Calculated properties

the gas-phase dissociation SiHBrI → SiHI + Br / PBE0-D3(BJ)//ωB97X-D3(BJ) (remark: not checked against measurements) / bond dissociation energy at 0 K 2.84 eV
gas-phase dissociation Hf(MeCp)2(OMe) → Hf(MeCp)(OMe) + MeCp / r2SCAN-D4//ωB97X-D3(BJ) (remark: not checked against measurements) / bond dissociation energy at 0 K 4.34 eV
gas-phase dissociation SiH3(NEt2) → SiH3 + NEt2 / CCSD(T)//ωB97X-D3(BJ) (remark: not checked against measurements) / bond dissociation energy at 0 K 3.79 eV
the gas-phase dissociation BH2(vinyl) → BH2 + C2H3 / B2GP-PLYP-D3(BJ)//ωB97X-D3(BJ) (remark: not checked against measurements) / bond dissociation energy at 0 K 4.97 eV
the gas-phase dissociation TiCl4(OH2) → TiCl3(OH2) + Cl / ωB97M-V//ωB97X-D3(BJ) (remark: not checked against measurements) / bond dissociation energy at 0 K 3.00 eV
gas-phase dissociation B(O)Me → BMe + O / B2GP-PLYP-D3(BJ)//ωB97X-D3(BJ) (remark: not checked against measurements) / bond dissociation energy at 0 K 9.31 eV
the gas-phase dissociation SbMe2(NCO) → SbMe2 + NCO / r2SCAN-D4//ωB97X-D3(BJ) (remark: not checked against measurements) / bond dissociation energy at 0 K 3.40 eV
Mo(OH)3 → Mo(OH)2 + OH (gas phase) / CCSD(T)//ωB97X-D3(BJ) (remark: not checked against measurements) / bond dissociation energy at 0 K 4.45 eV
gas-phase dissociation GeHMeCl → GeHMe + Cl / CCSD(T)//ωB97X-D3(BJ) (remark: not checked against measurements) / bond dissociation energy at 0 K 3.05 eV
gas-phase dissociation Rh(MeCp)(C2H4)2 → Rh(C2H4)2 + MeCp / B2GP-PLYP-D3(BJ)//ωB97X-D3(BJ) (remark: not checked against measurements) / bond dissociation energy at 0 K 3.83 eV
the gas-phase dissociation SiMe3(NMe2) → SiMe2(NMe2) + CH3 / PBE0-D3(BJ)//ωB97X-D3(BJ) (remark: not checked against measurements) / bond dissociation energy at 0 K 3.70 eV
the gas-phase dissociation NbCl4(SMe) → NbCl3(SMe) + Cl / PBE0-D3(BJ)//ωB97X-D3(BJ) (remark: not checked against measurements) / bond dissociation energy at 0 K 2.91 eV
the gas-phase dissociation IrI(CO)3 → Ir(CO)3 + I / r2SCAN-D4//ωB97X-D3(BJ) (remark: not checked against measurements) / bond dissociation energy at 0 K 2.91 eV
the gas-phase dissociation AlMe2(hfac) → AlMe2 + hfac, hfac: hexafluoroacetylacetonato / PBE0-D3(BJ)//ωB97X-D3(BJ) (remark: not checked against measurements) / bond dissociation energy at 0 K 5.84 eV
the gas-phase dissociation ZrCpH → ZrH + Cp / B2GP-PLYP-D3(BJ)//ωB97X-D3(BJ) (remark: not checked against measurements; a ground state's spin is unsure) / bond dissociation energy at 0 K 4.95 eV
gas-phase dissociation Zr(NHMe)4 → Zr(NHMe)3 + NHMe / r2SCAN-D4//ωB97X-D3(BJ) (remark: not checked against measurements) / bond dissociation energy at 0 K 3.66 eV
the gas-phase dissociation Zn(iPr)2 → Zn(iPr) + iPr / PBE0-D3(BJ)//ωB97X-D3(BJ) (remark: not checked against measurements) / bond dissociation energy at 0 K 2.35 eV
Ru(C2H4)(CO) → Ru(C2H4) + CO (gas phase) / CCSD(T)//ωB97X-D3(BJ) (remark: not checked against measurements; some of this molecule's thresholds have a large triples correction; a ground state's spin is unsure) / bond dissociation energy at 0 K 2.11 eV
gas-phase dissociation Ti(NMe2) → Ti + NMe2 / CCSD(T)//ωB97X-D3(BJ) (remark: not checked against measurements; a ground state's spin is unsure) / bond dissociation energy at 0 K 2.82 eV
the gas-phase dissociation WH2Cl2 → WHCl2 + H / ωB97M-V//ωB97X-D3(BJ) (remark: not checked against measurements) / bond dissociation energy at 0 K 2.92 eV
Si3Cl8 → Si(SiCl3)Cl2 + SiCl3 (gas phase), parent molecule: octachlorotrisilane / PBE0-D3(BJ)//ωB97X-D3(BJ) (remark: not checked against measurements) / bond dissociation energy at 0 K 3.10 eV
gas-phase dissociation GaH(NMe2) → GaH + NMe2 / r2SCAN-D4//ωB97X-D3(BJ) (remark: not checked against measurements) / bond dissociation energy at 0 K 1.69 eV
gas-phase dissociation MeCH=NH → CH2CHNH + H, parent molecule: ethanimine / r2SCAN-D4//ωB97X-D3(BJ) (remark: not checked against measurements) / bond dissociation energy at 0 K 3.64 eV
gas-phase dissociation TiCpMe3 → TiCpMe2 + CH3 / PBE0-D3(BJ)//ωB97X-D3(BJ) (remark: not checked against measurements) / bond dissociation energy at 0 K 2.29 eV
the gas-phase dissociation ZrF(OH)3 → Zr(OH)3 + F / r2SCAN-D4//ωB97X-D3(BJ) (remark: not checked against measurements) / bond dissociation energy at 0 K 6.66 eV
gas-phase dissociation GaH(OMe) → Ga(OMe) + H / r2SCAN-D4//ωB97X-D3(BJ) (remark: not checked against measurements) / bond dissociation energy at 0 K 1.19 eV
the gas-phase dissociation MoO2Cl2(py) → MoOCl2(py) + O, py: pyridine / r2SCAN-D4//ωB97X-D3(BJ) (remark: not checked against measurements; a ground state's spin is unsure) / bond dissociation energy at 0 K 5.86 eV
the gas-phase dissociation SiFClBrI → SiClBrI + F / PBE0-D3(BJ)//ωB97X-D3(BJ) (remark: not checked against measurements) / bond dissociation energy at 0 K 6.10 eV
the gas-phase dissociation Me2S → SMe + CH3, parent molecule: dimethyl sulfide / B2GP-PLYP-D3(BJ)//ωB97X-D3(BJ) (remark: not checked against measurements) / bond dissociation energy at 0 K 2.98 eV
gas-phase dissociation InMe2(O2CH) → InMe2 + O2CH / CCSD(T)//ωB97X-D3(BJ) (remark: not checked against measurements) / bond dissociation energy at 0 K 4.86 eV
reaction MoH2F4(g) → MoH2F3(g) + F(g) / r2SCAN-D4//ωB97X-D3(BJ) (remark: not checked against measurements) / bond dissociation energy at 0 K 4.02 eV
reaction MoH3(g) → MoH2(g) + H(g) / r2SCAN-D4//ωB97X-D3(BJ) (remark: not checked against measurements) / bond dissociation energy at 0 K 2.44 eV